First-principles data

DFT (r2SCAN) gives N_B-C_B in h-boron nitride (using measured cell parameters, net charge -1) a Bader partial charge q on one nitrogen atom lying 2.5 Å from the defect center of -1.58 e, a Bader partial charge q on one nitrogen atom lying 2.8 Å from the defect center of -1.88 e, an average partial charge from Bader analysis of 2 boron atoms 3.2 Å away from the defect center of 2.20 e, an average partial charge from Bader analysis of 2 boron atoms 3.4 Å away from the defect center of 2.21 e, a Bader partial charge q on one nitrogen atom lying 3.5 Å from the defect center of -2.21 e and a Bader partial charge q on one boron atom lying 3.7 Å from the defect center of 2.21 e.
HISS gives W_Hf-Si_Hf in baddeleyite-type hafnia (net spin moment: 1 μB for charge +1, 2 μB for charge 0, metastable defect configuration for charge 0) (remark: such values missed their lab check) a lattice relaxation energy in charge state +1, starting from the relaxed structure of charge state 0 of 1.05 eV, a Huang–Rhys factor in charge state +1, starting from the geometry of charge state 0 of 19, an accepting-mode phonon energy ħΩ for charge state +1, along the +1/0 configuration coordinate of 48 meV, a lattice relaxation energy in charge state 0, starting from the relaxed structure of charge state +1 of 1.09 eV, a Huang–Rhys factor in charge state 0, starting from the geometry of charge state +1 of 21 and an accepting-mode phonon energy ħΩ for charge state 0, along the +1/0 configuration coordinate of 46 meV.